* TiO2 (anatase, 16 f.u.) with Ti partially replaced by 2 Sc and 1 W, lowest-energy arrangement identified, zero stress, space group P-4m2, ideal anatase cell setting with a ≤ b: r2SCAN+rVV10 (remark: not checked against measurements; functionals give different space groups) lattice parameter a 3.802 angstrom, b-axis lattice constant 3.802 angstrom, unit cell parameter c 9.651 angstrom, volume per f.u. 34.87 Å^3
* surface reaction TiCpCl3(ads) + AlCl3(ads) → TiCpCl2(ads) + AlCl4(ads) on Al-terminated Al3Ti(110): RPBE//rev-vdW-DF2 (remark: a lower path, on which other bonds change too, may exist) E_a relative to separately adsorbed reactants 1.07 eV